First-principles data

compound; symmetry; method; result
LaRhBi; Pnma, #62; DFT-r2SCAN; total DOS at the Fermi energy calculated with SOC 0.84 per eV per atom
Ti2Ta2VB6; Cmmm, #65; DFT-r2SCAN; "total DOS at the Fermi energy calculated with SOC 0.20 per eV per atom; cohesive energy with SOC 6.91 eV/atom"
BiSc6Se4; Cmcm, #63; DFT-r2SCAN; total DOS at the Fermi energy calculated with SOC 0.71 per eV per atom
TaRh3; R-3m, #166; DFT-r2SCAN; "total DOS at the Fermi energy calculated with SOC 0.50 per eV per atom; cohesive energy with SOC 6.45 eV/atom"